Computed values

HSE12 predicts that Zn3Mg2S4Se (100) (I-4m2, no. 119) (5.8 Å film) has a calculated band-gap energy of 3.60 eV.

r2SCAN meta-GGA gives Mo9NbTa2 (Immm, no. 71) a calculated band-gap energy of 0.00 eV.

DFT (PBEsol) predicts that CuBi3GeSe7 (P6_3, no. 173) has a calculated band-gap energy of 0.91 eV.

HSE06 hybrid DFT predicts that Bi2SrLi4 (11-20) (R-3m, no. 166) (9.5 Å film) has a calculated band-gap energy of 1.20 eV.